{"compound": "melt-quenched amorphous InGaZnO4 (quench rate 270 K/ps)", "system": "O atom (neighbours Ga at 1.85 Å (which has 4 O), In at 2.06 Å (5 O), In at 2.14 Å (6 O)), defect-free, quenched sample 5, 1 eV broadening, energy scale calibrated to ZnO's measured peak", "method": "LAK with a full core hole on r²SCAN geometries", "remark": "not checked against measurements; a learned potential made the glass", "peak cross-section of the O K-edge absorption (1st of 3 peaks) [Mb]": 0.88, "peak cross-section of the O K-edge absorption (2nd of 3 peaks) [Mb]": 0.92, "peak cross-section of the O K-edge absorption (3rd of 3 peaks) [Mb]": 0.38}
{"compound": "amorphous multicomponent oxide with In, Ga and Zn cations in a mole ratio of 2:1:3", "system": "O atom (neighbours Ga at 1.84 Å (which has 4 O), In at 2.13 Å (5 O), In at 2.15 Å (5 O); 2.36 Å from the defect) at an O vacancy (charge 0; the missing O was bonded to 1 In, 1 Ga and 2 Zn; nearest metals Zn at 1.6 Å, Zn at 1.6 Å, In at 2.0 Å, Ga at 2.3 Å and Zn at 3.3 Å), 1 eV broadening, energy scale calibrated to ZnO's measured peak", "method": "r²SCAN with a full core hole", "remark": "not checked against measurements; a learned potential made the glass", "peak cross-section of the O K-edge absorption (1st of 2 peaks) [Mb]": 0.75, "peak cross-section of the O K-edge absorption (2nd of 2 peaks) [Mb]": 0.97}
{"compound": "amorphous In-Ga-O with In:Ga = 1:5", "system": "O atom (neighbours Ga at 1.87 Å (which has 4 O), Ga at 1.88 Å (5 O), Ga at 1.91 Å (5 O)), defect-free, quenched sample 7, 1 eV broadening, energy scale calibrated to ZnO's measured peak", "method": "r²SCAN with half a core hole", "remark": "not checked against measurements; a learned potential made the glass", "peak cross-section of the O K-edge absorption (1st of 3 peaks) [Mb]": 1.03, "peak cross-section of the O K-edge absorption (2nd of 3 peaks) [Mb]": 1.01, "peak cross-section of the O K-edge absorption (3rd of 3 peaks) [Mb]": 0.95}
{"compound": "amorphous In-Ga-O with In:Ga = 1:1", "system": "O atom (neighbours Ga at 1.83 Å (which has 4 O), Ga at 1.92 Å (4 O), Ga at 1.96 Å (3 O); 3.3 Å from the defect) at an O vacancy (charge 0; the missing O was bonded to 3 In and 1 Ga; nearest metals Ga at 1.6 Å, In at 2.1 Å, In at 2.6 Å, In at 2.6 Å and Ga at 3.6 Å), 1 eV broadening, energy scale calibrated to ZnO's measured peak", "method": "LAK with a full core hole on r²SCAN geometries", "remark": "not checked against measurements; a learned potential made the glass", "peak cross-section of the O K-edge absorption (1st of 2 peaks) [Mb]": 1.23, "peak cross-section of the O K-edge absorption (2nd of 2 peaks) [Mb]": 0.95}
{"compound": "amorphous multicomponent oxide with In, Ga and Zn cations in a mole ratio of 1:1:4", "system": "O atom (neighbours Zn at 1.96 Å (which has 4 O), Zn at 2.00 Å (4 O), In at 2.13 Å (5 O), In at 2.19 Å (5 O)), defect-free, quenched sample 5, 1 eV broadening, energy scale calibrated to ZnO's measured peak", "method": "r²SCAN with a full core hole", "remark": "not checked against measurements; a learned potential made the glass", "peak cross-section of the O K-edge absorption (1st of 3 peaks) [Mb]": 0.82, "peak cross-section of the O K-edge absorption (2nd of 3 peaks) [Mb]": 0.91, "peak cross-section of the O K-edge absorption (3rd of 3 peaks) [Mb]": 0.32}
{"compound": "amorphous Ga-Zn-O with Ga:Zn = 1:1", "system": "O atom (neighbours Ga at 1.79 Å (which has 4 O), Ga at 1.81 Å (5 O), Zn at 2.03 Å (4 O)), defect-free, quenched sample 3, 1 eV broadening, energy scale calibrated to ZnO's measured peak", "method": "LAK with a full core hole on r²SCAN geometries", "remark": "not checked against measurements; a learned potential made the glass", "peak cross-section of the O K-edge absorption (1st of 2 peaks) [Mb]": 1.02, "peak cross-section of the O K-edge absorption (2nd of 2 peaks) [Mb]": 0.58}
{"compound": "amorphous In-Ga-O with In:Ga = 2:1", "system": "O atom (neighbours In at 2.07 Å (which has 7 O), In at 2.20 Å (6 O), In at 2.22 Å (6 O), In at 2.44 Å (6 O)), defect-free, quenched sample 8, 1 eV broadening, energy scale calibrated to ZnO's measured peak", "method": "r²SCAN with half a core hole", "remark": "not checked against measurements; a learned potential made the glass", "peak cross-section of the O K-edge absorption (1st of 3 peaks) [Mb]": 1.00, "peak cross-section of the O K-edge absorption (2nd of 3 peaks) [Mb]": 0.83, "peak cross-section of the O K-edge absorption (3rd of 3 peaks) [Mb]": 1.03}
{"compound": "amorphous Ga-Zn-O with Ga:Zn = 1:2", "system": "O atom (neighbours Ga at 1.87 Å (which has 4 O), Zn at 1.96 Å (4 O), Zn at 2.03 Å (4 O), Zn at 2.12 Å (4 O); 2.69 Å from the defect) at an O vacancy (charge +2; the missing O was bonded to 1 Ga and 2 Zn; nearest metals Zn at 2.3 Å, Zn at 2.6 Å, Ga at 2.9 Å, Zn at 3.1 Å and Zn at 3.1 Å), 1 eV broadening, energy scale calibrated to ZnO's measured peak", "method": "r²SCAN with a full core hole", "remark": "not checked against measurements; a learned potential made the glass", "peak cross-section of the O K-edge absorption (1st of 2 peaks) [Mb]": 1.30, "peak cross-section of the O K-edge absorption (2nd of 2 peaks) [Mb]": 0.37}
{"compound": "amorphous multicomponent oxide with In, Ga and Zn cations in a mole ratio of 2:3:1", "system": "O atom (neighbours In at 2.05 Å (which has 5 O), In at 2.16 Å (5 O), In at 2.17 Å (6 O)), defect-free, quenched sample 8, 1 eV broadening, energy scale calibrated to ZnO's measured peak", "method": "r²SCAN with a full core hole", "remark": "not checked against measurements; a learned potential made the glass", "peak cross-section of the O K-edge absorption (1st of 3 peaks) [Mb]": 1.02, "peak cross-section of the O K-edge absorption (2nd of 3 peaks) [Mb]": 0.83, "peak cross-section of the O K-edge absorption (3rd of 3 peaks) [Mb]": 0.87}
{"compound": "amorphous multicomponent oxide with In, Ga and Zn cations in a mole ratio of 3:1:1", "system": "O atom (of a hydroxyl; neighbours In at 2.18 Å (which has 6 O), In at 2.23 Å (5 O), In at 2.32 Å (5 O); H at 0.998 Å; 1.0 Å from the defect) at interstitial H (charge +1; as a hydroxyl; nearest metals In at 2.6 Å, Ga at 2.7 Å, In at 2.7 Å, In at 2.9 Å and In at 3.0 Å), 1 eV broadening, energy scale calibrated to ZnO's measured peak", "method": "LAK with a full core hole on r²SCAN geometries", "remark": "not checked against measurements; a learned potential made the glass", "peak cross-section of the O K-edge absorption (1st of 2 peaks) [Mb]": 0.89, "peak cross-section of the O K-edge absorption (2nd of 2 peaks) [Mb]": 1.22}
{"compound": "amorphous In-Ga oxide (In:Ga = 3:1)", "system": "O atom (neighbours Ga at 1.90 Å (which has 4 O), In at 2.08 Å (7 O), In at 2.16 Å (6 O), In at 2.39 Å (6 O)), defect-free, quenched sample 8, 1 eV broadening, energy scale calibrated to ZnO's measured peak", "method": "r²SCAN with half a core hole", "remark": "not checked against measurements; a learned potential made the glass", "peak cross-section of the O K-edge absorption (1st of 2 peaks) [Mb]": 1.19, "peak cross-section of the O K-edge absorption (2nd of 2 peaks) [Mb]": 1.06}
{"compound": "amorphous In-Ga-Zn oxide (In:Ga:Zn = 1:3:2)", "system": "O atom (neighbours Ga at 1.85 Å (which has 4 O), Ga at 1.89 Å (4 O), Ga at 1.98 Å (5 O), In at 2.49 Å (6 O); 2.43 Å from the defect) at an O vacancy (charge +2; the missing O was bonded to 1 In, 2 Ga and 1 Zn; nearest metals In at 2.0 Å, Ga at 2.3 Å, Zn at 2.4 Å, Ga at 2.4 Å and In at 2.7 Å), 1 eV broadening, energy scale calibrated to ZnO's measured peak", "method": "LAK with a full core hole on r²SCAN geometries", "remark": "not checked against measurements; a learned potential made the glass; includes a lasting rearrangement of the glass", "peak cross-section of the O K-edge absorption (1st of 3 peaks) [Mb]": 1.22, "peak cross-section of the O K-edge absorption (2nd of 3 peaks) [Mb]": 0.94, "peak cross-section of the O K-edge absorption (3rd of 3 peaks) [Mb]": 0.67}
{"compound": "amorphous In-Ga-O with In:Ga = 1:2", "system": "O atom (of a hydroxyl; neighbours In at 2.16 Å (which has 6 O), In at 2.20 Å (5 O), Ga at 2.26 Å (6 O); H at 0.989 Å; 0.99 Å from the defect) at interstitial H (charge +1; as a hydroxyl; nearest metals Ga at 2.3 Å, In at 2.5 Å, In at 2.5 Å, Ga at 2.7 Å and Ga at 2.9 Å), 1 eV broadening, energy scale calibrated to ZnO's measured peak", "method": "r²SCAN with half a core hole", "remark": "not checked against measurements; a learned potential made the glass", "peak cross-section of the O K-edge absorption (1st of 2 peaks) [Mb]": 0.62, "peak cross-section of the O K-edge absorption (2nd of 2 peaks) [Mb]": 1.42}
{"compound": "amorphous Ga-Zn-O with Ga:Zn = 1:5", "system": "O atom (neighbours Ga at 1.85 Å (which has 4 O), Zn at 1.93 Å (4 O), Zn at 1.96 Å (4 O); 3.1 Å from the defect) at an O vacancy (charge 0; the missing O was bonded to 4 Zn; nearest metals Zn at 1.6 Å, Zn at 1.7 Å, Zn at 1.9 Å, Zn at 2.4 Å and Zn at 3.1 Å), 1 eV broadening, energy scale calibrated to ZnO's measured peak", "method": "r²SCAN with a full core hole", "remark": "not checked against measurements; a learned potential made the glass", "peak cross-section of the O K-edge absorption (1st of 2 peaks) [Mb]": 1.17, "peak cross-section of the O K-edge absorption (2nd of 2 peaks) [Mb]": 0.43}
{"compound": "amorphous In-Ga-Zn oxide (In:Ga:Zn = 1:1:2)", "system": "O atom (neighbours Zn at 1.95 Å (which has 4 O), Zn at 2.00 Å (4 O), Zn at 2.04 Å (4 O), Zn at 2.07 Å (4 O)), defect-free, quenched sample 6, 1 eV broadening, energy scale calibrated to ZnO's measured peak", "method": "r²SCAN with a full core hole", "remark": "not checked against measurements; a learned potential made the glass", "peak cross-section of the O K-edge absorption (1st of 2 peaks) [Mb]": 1.06, "peak cross-section of the O K-edge absorption (2nd of 2 peaks) [Mb]": 0.50}
{"compound": "amorphous multicomponent oxide with In, Ga and Zn cations in a mole ratio of 4:2:3", "system": "O atom (of a hydroxyl; neighbours Zn at 1.97 Å (which has 4 O), In at 2.11 Å (5 O); H at 0.967 Å; 0.97 Å from the defect) at interstitial H (charge +1; as a hydroxyl; nearest metals Zn at 2.5 Å, In at 2.6 Å, Ga at 2.6 Å, In at 3.3 Å and Ga at 3.4 Å), 1 eV broadening, energy scale calibrated to ZnO's measured peak", "method": "LAK with a full core hole on r²SCAN geometries", "remark": "not checked against measurements; a learned potential made the glass; includes a lasting rearrangement of the glass", "peak cross-section of the O K-edge absorption (1st of 2 peaks) [Mb]": 1.25, "peak cross-section of the O K-edge absorption (2nd of 2 peaks) [Mb]": 0.55}
{"compound": "amorphous In-Ga-Zn oxide (In:Ga:Zn = 3:2:1)", "system": "O atom (neighbours In at 2.16 Å (which has 6 O), In at 2.16 Å (5 O), In at 2.18 Å (5 O), In at 2.24 Å (6 O)), defect-free, quenched sample 7, 1 eV broadening, energy scale calibrated to ZnO's measured peak", "method": "LAK with a full core hole on r²SCAN geometries", "remark": "not checked against measurements; a learned potential made the glass", "peak cross-section of the O K-edge absorption (1st of 2 peaks) [Mb]": 1.08, "peak cross-section of the O K-edge absorption (2nd of 2 peaks) [Mb]": 1.03}
{"compound": "amorphous multicomponent oxide with In, Ga and Zn cations in a mole ratio of 1:4:1", "system": "O atom (neighbours Ga at 1.80 Å (which has 4 O), Ga at 1.81 Å (4 O)), defect-free, quenched sample 4, rearranged to a lower form, 1 eV broadening, energy scale calibrated to ZnO's measured peak", "method": "LAK with a full core hole on r²SCAN geometries", "remark": "not checked against measurements; a learned potential made the glass", "peak cross-section of the O K-edge absorption (1st of 3 peaks) [Mb]": 1.13, "peak cross-section of the O K-edge absorption (2nd of 3 peaks) [Mb]": 0.70, "peak cross-section of the O K-edge absorption (3rd of 3 peaks) [Mb]": 0.34}
{"compound": "amorphous In-Zn-O with In:Zn = 2:1", "system": "O atom (neighbours Zn at 1.88 Å (which has 5 O), Zn at 1.90 Å (4 O), In at 2.05 Å (5 O)), defect-free, quenched sample 8, 1 eV broadening, energy scale calibrated to ZnO's measured peak", "method": "r²SCAN with a full core hole", "remark": "not checked against measurements; a learned potential made the glass", "peak cross-section of the O K-edge absorption (1st of 5 peaks) [Mb]": 0.65, "peak cross-section of the O K-edge absorption (2nd of 5 peaks) [Mb]": 0.91, "peak cross-section of the O K-edge absorption (3rd of 5 peaks) [Mb]": 0.64, "peak cross-section of the O K-edge absorption (4th of 5 peaks) [Mb]": 0.38, "peak cross-section of the O K-edge absorption (5th of 5 peaks) [Mb]": 0.38}
{"compound": "amorphous In-Zn-O with In:Zn = 1:5", "system": "O atom (neighbours Zn at 1.93 Å (which has 4 O), Zn at 1.99 Å (4 O), Zn at 2.04 Å (4 O), Zn at 2.07 Å (5 O)), defect-free, quenched sample 2, 1 eV broadening, energy scale calibrated to ZnO's measured peak", "method": "LAK with a full core hole on r²SCAN geometries", "remark": "not checked against measurements; a learned potential made the glass", "peak cross-section of the O K-edge absorption (1st of 4 peaks) [Mb]": 0.90, "peak cross-section of the O K-edge absorption (2nd of 4 peaks) [Mb]": 0.93, "peak cross-section of the O K-edge absorption (3rd of 4 peaks) [Mb]": 0.61, "peak cross-section of the O K-edge absorption (4th of 4 peaks) [Mb]": 0.38}
{"compound": "amorphous multicomponent oxide with In, Ga and Zn cations in a mole ratio of 2:1:2", "system": "O atom (neighbours Ga at 1.82 Å (which has 4 O), Zn at 2.00 Å (4 O), In at 2.16 Å (5 O), In at 2.40 Å (6 O)), defect-free, quenched sample 7, 1 eV broadening, energy scale calibrated to ZnO's measured peak", "method": "r²SCAN with half a core hole", "remark": "not checked against measurements; a learned potential made the glass", "peak cross-section of the O K-edge absorption (1st of 2 peaks) [Mb]": 0.85, "peak cross-section of the O K-edge absorption (2nd of 2 peaks) [Mb]": 1.09}
{"compound": "amorphous Ga-Zn-O with Ga:Zn = 2:1", "system": "O atom (neighbours Ga at 1.82 Å (which has 4 O), Ga at 1.92 Å (5 O), Ga at 1.94 Å (4 O); 2.7 Å from the defect) at an O vacancy (charge 0; the missing O was bonded to 2 Ga and 1 Zn; nearest metals Zn at 1.5 Å, Ga at 1.6 Å, Ga at 1.8 Å, Ga at 3.1 Å and Ga at 3.3 Å), 1 eV broadening, energy scale calibrated to ZnO's measured peak", "method": "LAK with a full core hole on r²SCAN geometries", "remark": "not checked against measurements; a learned potential made the glass", "peak cross-section of the O K-edge absorption (1st of 2 peaks) [Mb]": 1.33, "peak cross-section of the O K-edge absorption (2nd of 2 peaks) [Mb]": 0.77}